First-principles data

1. MoWS6 (space group C2/m): HSE06 ΔE_f -0.19 eV per atom
2. SrPd4Ag (space group F-43m): revTPSS ΔE_f -0.25 eV per atom
3. ScGaN2 (space group P4/nmm): LDA ΔE_f -1.31 eV per atom
4. Zr2AgAl (space group Pmmm): SCAN ΔE_f -0.30 eV per atom
5. In3PAsSb (space group Cm): LDA ΔE_f -0.14 eV per atom
6. TiSTe (space group P-6m2): rVV10 ΔE_f -0.86 eV per atom
7. W2MoS5Te (space group Cm): LAK (remark: doubtful: it includes the strain energy of another functional's geometry) ΔE_f -0.74 eV per atom
8. Ti2Ag3 (space group C2/m): LDA (remark: doubtful: it includes the strain energy of another functional's geometry) ΔE_f 0.10 eV per atom
9. SnNbS3Se (space group P3m1): MS-PBEl (remark: doubtful: it includes the strain energy of another functional's geometry) ΔE_f -0.56 eV per atom
10. SrRu2Si2 (space group I4/mmm): TPSS ΔE_f -0.62 eV per atom
11. Cd2Hg3SSe4 (space group R3m): r2SCAN ΔE_f -0.46 eV per atom
12. LaNi2In (space group R-3m): vdW-DF-C09 ΔE_f -0.26 eV per atom
13. La2Ga2Te3Se (space group Pm): PET-OMat-S (machine-learned potential) ΔE_f -1.19 eV per atom
14. LiTiZnGa (space group Pmmm): PET-MAD-S 1.6 (machine-learned potential) ΔE_f -0.34 eV per atom
15. LaInSiGe (space group P3m1): r2SCAN+SOC ΔE_f -0.51 eV per atom
16. CrAl5 (space group P6322): HSE06 (remark: doubtful: it includes the strain energy of another functional's geometry) ΔE_f 0.08 eV per atom